r²SCAN ΔSCF run on zinc-blende BAs, substitutional Sb on the B site, charge 0, atom: As with 3 B at 2.03 to 2.05 Å and 1 Sb at 2.51 Å, 2.5 Å from the defect (remark: such values missed their lab check) finished: initial-state contribution to the As 3d core-level shift relative to the perfect crystal = 0.21 eV
r²SCAN ΔSCF run on Al1 As1, Al vacancy, charge -3, atom: As with 3 Al at 2.40 to 2.41 Å, 2.2 Å from the defect (remark: such values missed their lab check) finished: initial-state contribution to the As 3d core-level shift relative to the perfect crystal = -1.70 eV